Computed values

HSE06 gives hexagonal HfC2 [P6/mmm, hexagonal] a calculated E_gap of 0.00 eV.